Computed values

formula, case, functional, remark, result
single gas-phase pair of neutral V and I atoms, "pair energy minus the sum of the isolated-atom energies, lowest state found", scalar-relativistic r²SCAN, not checked against measurements; r2SCAN's free V atom has a configuration that isn't the lowest in CCSD(T), E_int at R = 1 Å 176.7 eV; E_int at R = 1.1 Å 116.6 eV; E_int at R = 1.2 Å 77.10 eV; E_int at R = 1.3 Å 51.47 eV; E_int at R = 1.4 Å 34.46 eV; E_int at R = 1.5 Å 22.59 eV
single gas-phase pair of neutral Cr and Mn atoms, "pair energy minus the sum of the isolated-atom energies, lowest state found", scalar-relativistic LDA, not checked against measurements, E_int at R = 1.1 Å 23.14 eV; E_int at R = 1.2 Å 10.07 eV; E_int at R = 1.3 Å 3.000 eV; E_int at R = 1.4 Å -0.506 eV; E_int at R = 1.5 Å -1.936 eV; E_int at R = 1.6 Å -2.246 eV
single gas-phase pair of neutral Ga and Zr atoms, "pair energy minus the sum of the isolated-atom energies, lowest state found", scalar-relativistic Hartree-Fock, not checked against measurements, E_int at R = 1.3 Å 43.33 eV; E_int at R = 1.4 Å 29.61 eV; E_int at R = 1.5 Å 20.29 eV; E_int at R = 1.6 Å 13.97 eV; E_int at R = 1.8 Å 6.573 eV; E_int at R = 2 Å 2.486 eV
single gas-phase pair of neutral Sn and Xe atoms, "pair energy minus the sum of the isolated-atom energies, lowest state found", scalar-relativistic PBE0, not checked against measurements, E_int at R = 0.8 Å 774.1 eV; E_int at R = 0.9 Å 494.3 eV; E_int at R = 1 Å 316.8 eV; E_int at R = 1.1 Å 207.2 eV; E_int at R = 1.2 Å 139.1 eV; E_int at R = 1.3 Å 95.60 eV
an isolated pair of neutral C and Ir atoms, "lowest electronic state found, relative to the separate atoms", scalar-relativistic Hartree-Fock, not checked against measurements, E_int at R = 0.2 Å 7283.5 eV; E_int at R = 0.25 Å 4467.4 eV; E_int at R = 0.3 Å 2922.3 eV; E_int at R = 0.35 Å 1970.6 eV; E_int at R = 0.4 Å 1363.6 eV; E_int at R = 0.45 Å 970.6 eV
single gas-phase pair of neutral Mn and Ni atoms, "pair energy minus the sum of the isolated-atom energies, lowest state found", scalar-relativistic MP2, "not checked against measurements; less sure, as one determinant describes the pair poorly", E_int at R = 0.5 Å 1138.8 eV; E_int at R = 1.6 Å 2.353 eV; E_int at R = 1.8 Å 1.060 eV
single gas-phase pair of neutral C and Sc atoms, "pair energy minus the sum of the isolated-atom energies, lowest state found", scalar-relativistic ωB97M-V, not checked against measurements, E_int at R = 0.8 Å 61.50 eV; E_int at R = 0.9 Å 34.26 eV; E_int at R = 1 Å 18.68 eV; E_int at R = 1.1 Å 9.747 eV; E_int at R = 1.2 Å 4.561 eV; E_int at R = 1.3 Å 1.415 eV
an isolated pair of neutral Ca and V atoms, "lowest electronic state found, relative to the separate atoms", scalar-relativistic ωB97M-V, not checked against measurements, E_int at R = 1.8 Å 2.826 eV; E_int at R = 2 Å 1.368 eV; E_int at R = 2.2 Å 0.680 eV; E_int at R = 2.4 Å 0.244 eV
single gas-phase pair of neutral Si and V atoms, "pair energy minus the sum of the isolated-atom energies, lowest state found", scalar-relativistic ωB97M-V, not checked against measurements, E_int at R = 1.6 Å 2.918 eV; E_int at R = 1.8 Å -0.016 eV; E_int at R = 2 Å -1.133 eV
single gas-phase pair of neutral Cd and La atoms, "pair energy minus the sum of the isolated-atom energies, lowest state found", scalar-relativistic ωB97M-V, not checked against measurements, E_int at R = 1.4 Å 55.47 eV; E_int at R = 1.5 Å 38.64 eV; E_int at R = 1.6 Å 27.19 eV; E_int at R = 1.8 Å 13.70 eV; E_int at R = 2 Å 6.945 eV; E_int at R = 2.2 Å 3.382 eV
single gas-phase pair of neutral Ga and As atoms, "pair energy minus the sum of the isolated-atom energies, lowest state found", scalar-relativistic ωB97M-V, not checked against measurements, E_int at R = 1.2 Å 40.37 eV; E_int at R = 1.3 Å 25.45 eV; E_int at R = 1.4 Å 15.82 eV; E_int at R = 1.5 Å 9.505 eV; E_int at R = 1.6 Å 5.376 eV; E_int at R = 1.8 Å 1.046 eV
single gas-phase pair of neutral Ca and Cu atoms, "pair energy minus the sum of the isolated-atom energies, lowest state found", scalar-relativistic MP2, not checked against measurements, E_int at R = 1.2 Å 29.32 eV; E_int at R = 1.3 Å 18.53 eV; E_int at R = 1.4 Å 11.85 eV; E_int at R = 1.5 Å 7.615 eV; E_int at R = 1.6 Å 4.912 eV; E_int at R = 1.8 Å 1.845 eV